DFT results

InGaZnO4 (IGZO) (P2/m, No. 10), oxygen–indium divacancy, Ga and Zn ordered in rows, charge 0, spin 1/2, on the In site with 6 O at a mean 2.19 Å and the O site with 3 In and 1 Zn at a mean 2.12 Å, about Cs symmetry, nucleus: Ga with 5 O at 1.87 to 2.16 Å, 3.71 Å from the atom with the most spin, mean of 2 alike by r²SCAN on HSE06 geometries → ⁶⁹Ga quadrupolar coupling constant C_Q 8.54 MHz, net spin within the atom's Voronoi cell -0.001 electrons
the Si adatom on Y-terminated CrB-type YSi(010), ideal cut, lowest-energy termination by PBEsol + transition-state theory with r²SCAN vibrations (remark: the same calculation in r2SCAN missed its lab check on pure metals' adatoms; this ideal face wouldn't be stable in equilibrium) → log10[D_d (cm²/s)] along [001] at T = 300 °C -13.4
non-crystalline In–Ga–Zn oxide with [In]:[Ga]:[Zn] = 2:1:3, O atom (bonded to 1 In and 3 Ga at 1.86 to 2.33 Å), pristine, quenched model 1 by r²SCAN with semicore states (remark: such values missed their lab check; a learned potential made the glass; the sign means little, as η is near 1) → electric quadrupole coupling constant C_Q of the O-17 nucleus 2.64 MHz
hydroxylated (-111) surface of monoclinic HfO2 with 2.3 terminal and 2.3 bridging OH groups per nm², Si atom (bonded to N and 3 C) of intact adsorbed trimethyl(pyrrolidino)silane, adsorbed at an areal density of 0.76/nm² by r²SCAN on r²SCAN+rVV10 geometries → ground-state Bader charge of Si 2.84 e, final-state partial charge on Si from Bader analysis, including the charge of the core hole 2.00 e, ΔN_Bader of the adsorbate (core-hole state minus ground state, overestimates charge transfer) 0.11
rock salt Al0.75Sc0.25N with Gd on 2.08% of the cation sites, stress-free, one quasi-random Al35Sc12GdN48 cell by DFT (r2SCAN) (remark: not checked against measurements) → a-axis lattice parameter 4.203 Å
gaseous TiF(NMe2), name: (dimethylamido)fluorotitanium by binary-encounter-Bethe (BEB) theory on Hartree-Fock orbitals with an ωB97M-V threshold (remark: not checked against measurements; Hartree-Fock's electronic state may differ from DFT's) → total electron impact ionisation cross-section at 8 eV 0.188 Å², total electron impact ionisation cross-section at 10 eV 0.532 Å², total electron impact ionisation cross-section at 12 eV 1.03 Å², total electron impact ionisation cross-section at 15 eV 1.93 Å², total electron impact ionisation cross-section at 20 eV 4.22 Å², total electron impact ionisation cross-section at 30 eV 7.85 Å²
bare W(110), HfCl4 adsorbed on a full inhibitor layer of pentanenitrile (bound by BuCN → C5H8N* + ½ H2; 2.7 per nm²), less one molecule per cell,, 1.48 nm² cell, gas at 10 Pa by transition-state theory on r²SCAN+rVV10 (remark: not checked against measurements; with estimated vibrations) → log10 θ_eq of the intact molecule at 250 °C, neglecting reactions 0.0
one Ag atom on free-standing monolayer GaS with one S vacancy in the upper face by HSE06+rVV10 on r²SCAN+rVV10 geometries (remark: the same calculation in r2SCAN+rVV10 missed its lab check) → adsorption energy at the most stable site, relative to the isolated atom (positive = bound) 1.80 eV, transition-state energy relative to the isolated atom, for passage through the sheet 0.39 eV, most favourable site energy, adatom on the perfect sheet taken as zero -1.41 eV, energy relative to an adatom on the pristine sheet at the transition state for passing through 0.78 eV